First-principles data

HSE06-D3(BJ)//r2SCAN+rVV10 run on non-crystalline HfO2 with 6.7 surface OH groups per square nanometer, reaction [C7H17NO2Si]H* + Hf(NMe2)4 → [C7H17NO2Si]Hf(NMe2)3* + HNMe2 (Hf(NMe2)4 = tetrakis(dimethylamido)hafnium) at a full inhibitor layer of (3-aminopropyl)triethoxysilane (bound by APTES + H* → SiC7H18NO2* + C2H6O; 1.7 per nm²), less one molecule per cell,, 1.19 nm² surface unit cell (remark: not checked against measurements; one patch of a glass that a learned potential made; the reference layer relaxed to a lower form) finished: energy of the transition state with respect to the separated reactants = 0.17 eV, activation energy E_a referenced to the adsorbed state = 1.69 eV, ΔE_rxn (separated reactants → adsorbed products) = -0.70 eV, ΔE_rxn (separated reactants → separated products) = -0.25 eV
transition-state theory on ωB97M-V//r2SCAN+rVV10 run on non-crystalline SiO2 with 4.1 surface OH groups per square nanometer, reaction O-H* + Ru(EtCp)2 → O-Ru(EtCp)* + EtCpH (Ru(EtCp)2 = bis(ethylcyclopentadienyl)ruthenium) at a full inhibitor layer of 1,3-dimethylimidazol-2-ylidene (bound by IMe + H* → C5H9N2*; 0.7 per nm²), 10 Pa gas pressure, 1.45 nm² cell (remark: not checked against measurements; one patch of a glass that a learned potential made; the slab has a lower form; with estimated vibrations) finished: log10[k_des(product) (s⁻¹)] at 250 °C = 5.2
transition-state theory on r2SCAN+rVV10 run on Ru(0001), with a quarter layer of O in hcp hollows (2×2), reaction HfCl4 → HfCl3* + Cl* at a full inhibitor layer of (dimethylamino)trimethylsilane (bound by SiMe3(NMe2) → SiC3H9* + C2H6N*; 1.1 per nm²), 1.76 nm² cell, gas at 10 Pa (remark: not checked against measurements; the product can fall back, so it assumes a further step that takes 1 s; with estimated vibrations) finished: lg(r_net / s⁻¹) per site, competing pathways excluded, T = 150 °C = -3.0, lg(r_net / s⁻¹) per site, competing pathways excluded, T = 250 °C = -2.3, lg(r_net / s⁻¹) per site, competing pathways excluded, T = 350 °C = -1.9
r2SCAN+rVV10 run on bare TiN(100), tricarbonyl(trimethylenemethane)ruthenium adsorbed on a full inhibitor layer of iodoethane (bound by EtI → C2H5* + I*; 1.7 per nm²), 1.78 nm² cell (remark: not checked against measurements; its electronic state is in doubt) finished: adsorption energy for molecular (undissociated) adsorption, negative if favourable = -1.40 eV
transition-state theory on rev-vdW-DF2//r2SCAN+rVV10 run on bare Cu(111) slab, reaction [C5HF6O2]* + HfCl4 → Cl* + [C5HF6O2]HfCl3* at a full inhibitor layer of hexafluoroacetylacetone (enol) (bound by Hhfac → C5HO2F6* + ½ H2; 2.7 per nm²), 10 Pa gas pressure, 1.48 nm² cell (remark: not checked against measurements; a higher saddle may lie on the way; a product has no bond to the surface, and might desorb; from a constrained structure, not a true saddle; the top may be a constrained point on the way into the layer; with estimated vibrations) finished: lg(r_net / s⁻¹) per site, competing pathways excluded, T = 150 °C = -5.0, lg(r_net / s⁻¹) per site, competing pathways excluded, T = 250 °C = -4.0, lg(r_net / s⁻¹) per site, competing pathways excluded, T = 350 °C = -3.3
transition-state theory on optB88-vdW//r2SCAN+rVV10 run on bare W(110) slab, isopropoxodimethylaluminium adsorbed on a full inhibitor layer of aniline (bound by aniline → C6H6N* + ½ H2; 2.7 per nm²), less one molecule per cell,, 10 Pa gas pressure, 1.48 nm² cell (remark: not checked against measurements; with estimated vibrations) finished: log10 θ_eq of the intact molecule at 250 °C, neglecting reactions = 0.0